Simulation summary

DFT (r2SCAN) predicts that Si4Ge3C (space group P3m1, #156) (remark: doubtful: it includes the strain energy of another functional's geometry) has a formation energy referenced to the P63mc phases of SiC and SiGe of 350.8 meV per atom.

DFT-PBEsol gives Si4GeC3 (space group P3m1, #156) (remark: doubtful: the cell and its end members may not have kept one structure) a formation energy referenced to the P63mc phases of SiC and SiGe of 235.1 meV per atom.